{"formula": "monoclinic HfO2", "sg": "P21/c, no. 14", "case": "Te-for-O substitution, charge -1, spin 1/2, on the O site with 3 Hf at a mean 2.08 Å, about C1 symmetry, nucleus: Hf with 7 O at 2.05 to 2.28 Å, 5.45 Å from the atom with the most spin", "xc": "HSE06", "remark": "hardly checked against measurements for such a metal; the orbital term is left out, and may be large; the isotropic part lacks core polarization", "smallest-magnitude principal value of the ¹⁷⁷Hf hyperfine tensor [MHz]": 8.22, "hafnium-177 hyperfine interaction tensor eigenvalue with the middle absolute value [MHz]": 8.81, "principal component of A(¹⁷⁷Hf) with the largest absolute value [MHz]": 9.08}